DFT results

Formula  Space group  Case  Functional  Remark  Result
bare Cu(111)  -  reaction triazole → C2H2N3* + H* (by C-H scission; triazole = 1,2,4-triazole), 0.88 nm² cell  rev-vdW-DF2//r2SCAN+rVV10  r2SCAN+rVV10 missed its lab check on barriers  energy barrier with respect to the adsorbed state 1.21 eV; saddle-point energy relative to the isolated reactants 0.45 eV
bare tungsten(110)  -  Mo(CO)6 adsorbed on a full inhibitor layer of ethanol (bound by EtOH → C2H5O* + ½ H2; 6.7 per nm²), cell footprint 1.48 nm²  r2SCAN+rVV10  not checked against measurements; it binds more strongly between the inhibitors  molecular adsorption energy, E(surface + molecule) − E(surface) − E(molecule) -0.43 eV
gaseous SnMe2(vinyl)  -  name: dimethyl(vinyl)tin  binary-encounter-Bethe (BEB) theory on Hartree-Fock orbitals with an ωB97M-V threshold  not checked against measurements  total cross section for ionization by electron impact at 8 eV 0.189 Å²; total cross section for ionization by electron impact at 10 eV 0.618 Å²; total cross section for ionization by electron impact at 12 eV 1.53 Å²; total cross section for ionization by electron impact at 15 eV 3.12 Å²; total cross section for ionization by electron impact at 20 eV 6.62 Å²; total cross section for ionization by electron impact at 30 eV 11.3 Å²
CsCl-type NiAl(110) / one sheet of h-BN / CsCl-type NiAl(110) junction  -  stacking order bottom→top, 9:20:9 surface-cell matching, strains up to 1.6%, each layer's close-packed direction rotated by 14°, then 14°, relative to the one beneath, sheet aligned by its zigzag rows  LAK + Landauer transport  the same calculation in r2SCAN missed its lab check on sharp joins of pure metals; an idealized interface; a lower structure may exist  resistance–area product (RA) 35.4 fΩ m²; average probability of electron reflection 97.3 %; Landauer conductance per unit area 0.02747 ×10¹⁵ S/m²
bare molybdenum(110)  -  reaction [C2H3O]* + Ru(EtCp)2 → EtCp* + [C2H3O]Ru(EtCp)* (Ru(EtCp)2 = bis(ethylcyclopentadienyl)ruthenium) at a full inhibitor layer of acetic acid (bound by AcOH → C2H3O* + O* + ½ H2; 3.9 per nm²), lateral cell area 1.54 nm², under 10 Pa of gas  transition-state theory on rev-vdW-DF2//r2SCAN+rVV10  not checked against measurements; an unconfirmed saddle; its electronic state is in doubt; with estimated vibrations  log10 of the rate constant from the adsorbed state in s⁻¹ at 250 °C -15.6
amorphous In-Ga mixed oxide with a molar In-to-Ga ratio of 1:2  -  O atom (bonded to 1 In and 3 Ga; 2.81 Å from the defect) at interstitial H (charge -1; as H on metal; nearest metals Ga at 1.5 Å, Ga at 2.2 Å, Ga at 2.8 Å, Ga at 3.1 Å and Ga at 3.7 Å)  LAK on r2SCAN geometries  such values missed their lab check; a learned potential made the glass; usually not the lowest form at this charge; includes a lasting rearrangement of the glass  ¹⁷O quadrupolar coupling constant C_Q -1.70 MHz
F⁻-mediated Si–N bond scission in aqueous solution at a SiH-NH vertex of the Si4(NH)6 cage (silicon nitride cluster model, H on the other vertices)  -  microsolvated by 3 extra waters, 1 mol/L etchant, associative route  ωB97M-V/SMD//B3LYP-D4  this method missed its lab check; ωB97M-V's Si-N barriers are far below those from measured etch rates  gas-phase electronic energy component of the Gibbs free energy of activation at 25 °C -65.2 kJ/mol; contribution of implicit solvation to the free energy of activation at 25 °C 40.0 kJ/mol; ZPE part of the Gibbs barrier (25 °C) 16.5 kJ/mol; thermal enthalpy contribution to ΔG‡ at 25 °C -4.9 kJ/mol; ΔG‡ − ΔH‡ at 25 °C (entropic term, −TΔS‡) 66.6 kJ/mol
polar dissociation of an isolated ZrOF molecule to ZrO⁺ and F⁻ by electron impact  -  -  r2SCAN-D4//ωB97X-D3(BJ)  not checked against measurements  thermodynamic threshold (T = 0 K) 9.89 eV
gaseous IrOF4⁺  -  cation of: tetrafluorooxoiridium  ωB97M-V//ωB97X-D3(BJ)  -  ground-state 2S + 1 value 1
gaseous InF(NH2)⁻  -  singlet, anion of: amidofluoroindium  ωB97X-D3(BJ)  -  R_In–F 2.094 Å; R_In–N 2.139 Å; F-In-N bond angle 92 °
monoclinic HfO2  P21/c  Re on Hf's site, net spin 1 μB at charge +2 and 2 μB at charge +1  HSE06  -  E(2+/1+) - E_VBM 1.85 eV; E_CBM - E(2+/1+) 3.87 eV
gas-phase dissociative ionization e⁻ + La(iPrCp) → La⁺ + iPrCp + 2 e⁻  -  -  B2GP-PLYP-D3(BJ)//ωB97X-D3(BJ)  not checked against measurements; a ground state's spin is unsure; an atom's spin-orbit lowering may be too small  thermodynamic threshold (T = 0 K) 9.83 eV
electron-attachment-induced cleavage of vapor-phase CuI2 into neutral CuI and the atomic iodine anion  -  -  CCSD(T)//ωB97X-D3(BJ)  not checked against measurements  thermodynamic threshold (T = 0 K) -1.44 eV
amorphous InGaZnO_x (In/Ga/Zn molar ratio 3/1/2)  -  O atom (bonded to 2 In and 2 Zn; 2.46 Å from the defect) (the lower in shift of 2 such) at interstitial H (charge -1; as H on metal; nearest metals In at 1.8 Å, Zn at 1.8 Å, In at 2.8 Å, Zn at 2.8 Å and Zn at 3.0 Å)  r2SCAN  not checked against measurements; a learned potential made the glass; usually not the lowest form at this charge; includes a lasting rearrangement of the glass; without the cell's charged background, about 0.2 eV higher per unit of positive charge; with the core hole its sign may differ  O 1s binding energy shift without final-state effects, relative to the O average in the defect-free film -0.32 eV; O 1s binding energy shift without final-state effects, relative to the same atom in the absence of the defect -0.27 eV
oxygen-doped wurtzite Al0.75Sc0.25N (6.25% of the anion sites) with 2.08% compensating cation vacancies  -  (0001) layer biaxially strained by -2%, one Al35Sc12N45O3 quasirandom cell, no configurational averaging  r2SCAN+rVV10  this method missed its lab check  ordinary component of the high-frequency dielectric tensor, E ⊥ c 4.64; ε_zz^∞ (z ∥ c) 4.80
p(2×2)-O/Ir(111) (0.25 ML, fcc hollow)  -  N atom (bonded to 2 C and Ti, and to Ir of the surface; one of 2 alike) of intact adsorbed Ti(NMe2)4, coverage 0.98 × 10¹⁴ cm⁻²  PBEsol ΔSCF on r2SCAN+rVV10 geometries  not checked against measurements; partly dissociated, with a bond stretched by over 18%  XPS chemical shift of N 1s relative to nitrogen bonded to 2 C and Ti in gaseous tetrakis(dimethylamido)titanium, corrected by adding the adsorbate-free substrate's work function 0.68 eV
the gas-phase reaction Ru(C6H6)(cod) → Ru(cod) + C6H6  -  cod: 1,5-cyclooctadiene  a collision-limit estimate on ωB97M(2)//PBE0-D3(BJ)  not checked against measurements; far from the other functionals  common logarithm of an upper bound on the high-pressure-limit rate constant in s⁻¹ at 200 °C -13.8; common logarithm of an upper bound on the high-pressure-limit rate constant in s⁻¹ at 300 °C -8.1; common logarithm of an upper bound on the high-pressure-limit rate constant in s⁻¹ at 400 °C -4.0
(Sr, Ti)-codoped w-AlN with Sr on 4.17% and Ti on 4.17% of cation sites  -  fully relaxed Al44Sr2Ti2N48 supercell, one special quasi-random structure  r2SCAN+rVV10  this method missed its lab check  thickness coupling coefficient kt² 7.7 %
the gas-phase reaction RuF2 → RuF + F  -  -  ωB97M-V//PBE0-D3(BJ)  not checked against measurements; unsure, as CCSD(T) disagrees; spin-orbit coupling is treated only roughly  bond dissociation enthalpy at 298 K 501.8 kJ/mol; reaction Gibbs energy, Δ_rG, at T = 298 K and p = 1 bar 463 kJ/mol; reaction Gibbs energy, Δ_rG, at T = 500 K and p = 1 bar 437 kJ/mol; reaction Gibbs energy, Δ_rG, at T = 700 K and p = 1 bar 411 kJ/mol
initially clean AlN(10-10) after adsorption of 4.3 Cl atoms per nm²  -  reaction HCl(g) → Cl(surface) + 1/2 H2(g), simulation cell with a 0.93 nm² cross-section parallel to the surface  HSE06//r2SCAN+rVV10  not checked against measurements; a rebuilt layer, which a real surface needn't reach  ΔE_r averaged over coverage from 0 to this value -0.88 eV
stepped silicon (001)-(2×1) surface, rebonded SB edge structure, all other surface sites capped by H  -  reaction Si2H6(g) → SiH3* + SiH3* (dissociative adsorption; SiH3 goes to the Si atom and SiH3 to the Ge atom) at two neighbouring rebonded atoms at a step's foot (bare Si and bare Ge), cell cross-section 4.73 nm² parallel to the surface  r2SCAN+rVV10  -  zero-point correction to E_a from the adsorbed state 0.00 eV; ZPE correction to the transition state energy, referenced to the separated reactants 0.01 eV; ZPE correction to the adsorption energy of the unreacted adsorbed state 0.01 eV; change in zero-point energy from the separated reactants to the product 0.04 eV
sinoite (N2OSi2)  -  O_N center, charge -2, spin 1/2, about C1 symmetry, nucleus: N with 3 Si at 1.71 to 1.82 Å, 1.82 Å from the atom with the most spin  r2SCAN on HSE06 geometries  this charge is never the stable one; in a test radical the isotropic part was over 25% off the all-electron value  isotropic hyperfine parameter A_iso of ¹⁴N 37.3 MHz; nitrogen-14 anisotropic hyperfine parameter (A∥ − a)/2 1.91 MHz
HfCl4 adsorbed on bare bixbyite In2O3(111)  -  coverage 0.56 per nm², intact  ωB97M-V//r2SCAN+rVV10  not checked against measurements; partly dissociated, with a bond stretched by over 18%; at best metastable, as a reacted form is lower in r2SCAN+rVV10  adsorption energy E_ads (negative = exothermic) -3.02 eV
substitutional rhenium on the zirconium sublattice of an unsupported β-ZrNCl monolayer  -  -  HSE06  a further charge may be stable  favoured charge state q for E_F in the middle of the gap 1 e; q_max (stable charge states) 2 e; lower limit of the stable charge-state range 0.00 e
cubic O3Y2  -  Pd_Y center, Wyckoff 8a site, 6-fold coordinated by O, mean neighbour distance 2.28 Å  HSE06  this charge state isn't settled  d_min(Pd–O), q = +2 1.98 Å; displacement of Pd from the lattice site in charge state +2 0.05 Å
subsurface interstitial O under the Ni-terminated δ-Ni2Si(100) surface  -  axes b < a < c, the most weakly bound atom of an adsorbed layer of 9.6 O atoms/nm² (5 per cell), with the others left on the surface, most stable site up to 2.15 Å deep  rev-vdW-DF2  this method missed its lab check on pure metals; a host atom moved far off its site; metastable, as a structure with a displaced host atom lies lower; reference state: metastable, as a structure with another adatom moved lies lower  relative energy (on-surface oxygen taken as zero) 0.62 eV
clean Si(001)-2×1  -  reaction Si2H6(g) → Si2H5* + H* (dissociative adsorption) at facing atoms of two dimer rows (bare Si and bare Si), 2.36 nm² cell  transition-state theory on rev-vdW-DF2//r2SCAN+rVV10  r2SCAN+rVV10 missed its lab check on barriers; a state with two lone dangling bonds may have a lower, spin-polarized form; the saddle may be that of another motion  log10 of the reaction rate per free site in s⁻¹ from the gas at 1 Torr and 600 °C 4.4; log10 of the reaction rate per free site in s⁻¹ from the gas at 1 Torr and 800 °C 4.0; log10 of the reaction rate per free site in s⁻¹ from the gas at 1 Torr and 1000 °C 3.7
gaseous tetrafluorooxotungsten (WOF4)  -  F atom (bonded to W; one of 4 alike), molecule in isolation  PBEsol ΔSCF on r2SCAN+rVV10 geometries  its lab check passed, but lacked some of these elements  vacuum-referenced F 1s core-level binding energy calibrated against one experimental peak 693.13 eV; E_B(F 1s) − E_B(F 1s, F bonded to H in HF gas) -1.18 eV
tungsten on the gallium site with added hydrogen near the interface of a-SiO2 on a-InGaZnO4  -  2.7 Å deep in a-InGaZnO4, measured from interface 1  r2SCAN  one site in one model; includes a wider rearrangement of the stack; an unsure charge correction; the passivant doesn't stay bonded at the defect; its depth differs with its charge; not checked against measurements  H binding energy relative to interstitial H 6.0 Å into a-InGaZnO4, positive if bound, E_F at the VBM of a-InGaZnO4 -0.14 eV; energy to release H to an interstitial site 6.0 Å into amorphous InGaZnO4, Fermi level at mid-gap of amorphous InGaZnO4 -0.14 eV; hydrogen binding energy with respect to interstitial H 6.0 Å into amorphous InGaZnO4 (positive = bound), Fermi level at the conduction-band minimum of amorphous InGaZnO4 -0.14 eV
oxygen vacancy with 2 incorporated hydrogen atoms near the interface of amorphous Al2O3 on amorphous InGaZnO4  -  2.4 Å deep in a-InGaZnO4, measured from interface 1  r2SCAN  one site in one model; the passivant doesn't stay bonded at the defect; this method missed its lab check  equilibrium O-H bond length, charge state +4 0.998 Å; harmonic wavenumber of the O-H stretching vibration for charge state +4 3103 cm^-1; anharmonic O-H stretch wavenumber, charge state +4 2730 cm^-1; harmonic ν̃(O–D) for defect charge +4 2259 cm^-1; anharmonic O-D stretching frequency, charge state +4 2066 cm^-1
polar orthorhombic (Pca21) Hf0.5Zr0.5O2 with Ge on 6.25% of the cation sites and uncompensated vacancies on 3.12% of the O sites  -  stress-free, one quasi-random Hf15Zr15Ge2O62 cell, uniform polarization reversal with the polar and spacer layers swapping roles  LDA  the same calculation in r2SCAN+rVV10 missed its lab check; real films switch at far lower fields  intrinsic E_c from the steepest slope of the path (forward) 10.0 MV/cm; E_c,int from the path's maximum slope, backward direction 4.1 MV/cm
vanadium-substituted Mo site in free-standing monolayer 2H-MoTe2  -  -  r2SCAN+rVV10  -  favoured charge state q for E_F in the middle of the gap -1 e